{"compound": "Rh_Ni defect 0.5 Å beneath the Ni/Si-terminated (111) surface of NiSi", "system": "axis convention b < a < c", "method": "BEEF-vdW on rescaled rev-vdW-DF2 geometries", "remark": "the same calculation in rev-vdW-DF2 missed its lab check on pure metals", "substitution energy (Rh taken from solid Rh, Ni returned to ferromagnetic solid Ni) [eV]": -0.41, "segregation energy (from the like site 4.0 Å deep, negative if this site is favored) [eV]": 0.05}
{"compound": "S in place of one Ti atom 4.7 Å below the Si-terminated C54-TiSi2(111) surface", "system": "axes a < b < c, S relaxes off the site", "method": "BEEF-vdW on rescaled rev-vdW-DF2 geometries", "remark": "the same calculation in rev-vdW-DF2 missed its lab check on pure metals; the clean surface is partly reconstructed", "substitution energy (S taken from gaseous H2S minus H2, Ti returned to solid Ti) [eV]": 4.05}
{"compound": "hexagonal MoSi2(10-11) surface (Si-terminated) containing one As-on-Mo point defect at a depth of 1.7 Å", "system": "As displaced from the lattice site after relaxation", "method": "r²SCAN+rVV10 on rescaled rev-vdW-DF2 geometries", "remark": "the same calculation in rev-vdW-DF2 missed its lab check on pure metals; metastable, as the impurity lies lower away from the site", "substitution energy (As taken from gaseous AsH3 minus 3/2 H2, Mo returned to solid Mo) [eV]": 1.38, "segregation energy (from the like site 4.6 Å deep, negative if this site is favored) [eV]": -3.21}
{"compound": "Sb substituting for one Ru atom at a depth of 4.2 Å in Ru(0001)", "method": "rev-vdW-DF2", "remark": "this method missed its lab check on pure metals", "substitution energy (Sb taken from gaseous SbH3 minus 3/2 H2, Ru returned to solid Ru) [eV]": -0.44}